Calculated properties

| crystal | symmetry | system | method | remark | result |
|---|---|---|---|---|---|
| LaCuNCl | R3m, rhombohedral | - | PW91 | - | formation enthalpy -1.19 eV atom⁻¹ |
| ordered Sn0.5Ge0.5O2 | P2/c, monoclinic | neutral Sn vacancy, 24-atom cell | B3LYP | doubtful | calculated widest DOS gap near the Fermi level E_F 1.359 eV; calculated energy of the lowest unoccupied state relative to the highest occupied state 1.359 eV |